First-principles data

formula & space group & theory & remark & result \\
\hline
MgHf4InN2 & P-6m2, no. 187 & PET-MAD-S 1.6 (machine-learned potential) & - & Hill-averaged shear modulus GH 73.48 GPa; aggregate Young's modulus Y (VRH) 182.6 GPa; elastic stiffness c11 235.5 GPa; elastic stiffness c12 53.87 GPa; elastic stiffness c13 67.98 GPa; elastic stiffness c33 213.1 GPa \\
BaAuZnGa2 & I-4m2, no. 119 & PET-MAD-S 1.6 (machine-learned potential) & - & Hill-averaged shear modulus GH 25.89 GPa; aggregate Young's modulus Y (VRH) 67.43 GPa; elastic stiffness c11 103.0 GPa; elastic stiffness c12 18.95 GPa; elastic stiffness c13 48.51 GPa; elastic stiffness c33 74.25 GPa \\
MnBi2 & Pnnm, no. 58 & PET-OMat-S (machine-learned potential) & not the ground state & Hill-averaged shear modulus GH 20.06 GPa; aggregate Young's modulus Y (VRH) 53.29 GPa; νH 0.328; isotropic aggregate VP 2.827 km/s; polycrystalline transverse sound velocity 1.429 km/s; Debye characteristic temperature from elastic data 159.7 K \\
LuSc2N & R-3m, no. 166 & MACE-MPA-0 (machine-learned potential) & - & Hill-averaged shear modulus GH 41.86 GPa; aggregate Young's modulus Y (VRH) 107.9 GPa; elastic stiffness c11 181.3 GPa; elastic stiffness c12 66.12 GPa; elastic stiffness c13 32.23 GPa; elastic stiffness c33 153.6 GPa \\
ordered Sr1.5Ca0.5SO & Cmmm, no. 65 & MACE-MPA-0+D3(BJ) (machine-learned potential) & - & Hill-averaged shear modulus GH 43.56 GPa; aggregate Young's modulus Y (VRH) 107.0 GPa; ω_max(Γ) of the simulation cell 319.2 1/cm; νH 0.228; isotropic aggregate VP 5.670 km/s; polycrystalline transverse sound velocity 3.365 km/s \\
Lu2H2ClI3 & P3m1 & PET-OMat-S+D3(BJ) (machine-learned potential) & - & Hill-averaged shear modulus GH 18.12 GPa; aggregate Young's modulus Y (VRH) 45.36 GPa; elastic stiffness c11 96.86 GPa; elastic stiffness c12 22.96 GPa; elastic stiffness c13 7.88 GPa; elastic stiffness c33 37.28 GPa \\
Cu4As & I4/m & PET-OMAD-S (machine-learned potential) & - & Hill-averaged shear modulus GH 26.49 GPa; aggregate Young's modulus Y (VRH) 74.26 GPa; elastic stiffness c11 160.1 GPa; elastic stiffness c12 97.08 GPa; elastic stiffness c13 119.1 GPa; elastic stiffness c33 145.8 GPa \\
GePtS2Se2 & Imm2, no. 44 & PET-OMat-S (machine-learned potential) & - & Hill-averaged shear modulus GH 29.87 GPa; aggregate Young's modulus Y (VRH) 73.53 GPa; νH 0.231; isotropic aggregate VP 3.732 km/s; polycrystalline transverse sound velocity 2.208 km/s; Debye characteristic temperature from elastic data 259.4 K \\
AlB3PNAs2 & Cm, no. 8 & PET-MAD-S 1.6 (machine-learned potential) & - & Hill-averaged shear modulus GH 84.84 GPa; aggregate Young's modulus Y (VRH) 212.0 GPa; ω_max(Γ) of the simulation cell 788.1 1/cm; νH 0.249; empirically estimated Vickers hardness 12.81 GPa; isotropic aggregate VP 7.819 km/s \\
ordered Cs0.2Rb0.8F & C2/m, no. 12 & PET-MAD-S 1.6+D3(BJ) (machine-learned potential) & - & Hill-averaged shear modulus GH 11.83 GPa; aggregate Young's modulus Y (VRH) 31.45 GPa; νH 0.329; isotropic aggregate VP 3.344 km/s; polycrystalline transverse sound velocity 1.689 km/s; Debye characteristic temperature from elastic data 198.8 K \\
Rb2LiAlCl6 & Fm-3m, no. 225 & MACE-MPA-0 (machine-learned potential) & - & Hill-averaged shear modulus GH 11.94 GPa; aggregate Young's modulus Y (VRH) 30.87 GPa; elastic stiffness c11 34.85 GPa; elastic stiffness c12 19.77 GPa; elastic stiffness c44 16.26 GPa; νH 0.292 \\
ordered BeSe0.4Te0.6 & I-4m2, no. 119 & PET-OMAD-S (machine-learned potential) & - & Hill-averaged shear modulus GH 43.04 GPa; aggregate Young's modulus Y (VRH) 105.8 GPa; elastic stiffness c11 128.9 GPa; elastic stiffness c12 23.43 GPa; elastic stiffness c13 44.32 GPa; elastic stiffness c33 105.2 GPa \\
ordered Sr0.5Ca0.5MoO4 & I-4, no. 82 & PET-OMat-S (machine-learned potential) & - & Hill-averaged shear modulus GH 30.76 GPa; aggregate Young's modulus Y (VRH) 80.14 GPa; ω_max(Γ) of the simulation cell 817.2 1/cm; enthalpy of mixing ΔH_mix from the I41/a end members CaMoO4 and SrMoO4 7.064 meV atom⁻¹; νH 0.302; isotropic aggregate VP 5.007 km/s \\
Ra2YPO6 & Fm-3m, no. 225 & BEEF-vdW & - & Hill-averaged shear modulus GH 84.00 GPa; aggregate Young's modulus Y (VRH) 210.5 GPa; νH 0.253; isotropic aggregate VP 5.628 km/s; polycrystalline transverse sound velocity 3.237 km/s \\
MnFe2S4 & C2/m, no. 12 & SevenNet-0 (machine-learned potential) & - & Hill-averaged shear modulus GH 94.01 GPa; aggregate Young's modulus Y (VRH) 250.1 GPa; ω_max(Γ) of the simulation cell 729.5 1/cm; νH 0.330; isotropic aggregate VP 7.972 km/s; polycrystalline transverse sound velocity 4.016 km/s \\
Al4P3N & R3m, no. 160 & PET-MAD-S 1.6 (machine-learned potential) & - & Hill-averaged shear modulus GH 50.93 GPa; aggregate Young's modulus Y (VRH) 129.9 GPa; elastic stiffness c11 157.6 GPa; elastic stiffness c12 69.20 GPa; elastic stiffness c13 48.78 GPa; elastic stiffness c33 223.5 GPa \\